DFT results

## hydroxyl-covered monoclinic HfO2(-111) with OH densities of 2.3 nm⁻² (terminal) and 2.3 nm⁻² (bridging), surface Hf atom (bonded to 6 O, and to O of the adsorbate; 1.6 Å below the adsorbate-free surface's top heavy atom) beside the adsorbed product of the step O-H* + Hf(MeCp)2Me(OMe) → O-Hf(MeCp)Me(OMe)* + MeCpH, coverage 0.76 per nm²
PBEsol ΔSCF on r2SCAN+rVV10 geometries results
remark: its lab check passed, but had no case like this; the product may have lower forms; less sure for a transition metal in a compound
hafnium 4f7/2 core-electron binding energy shift (ΔCEBE) from the same level in the substrate: 0.14 eV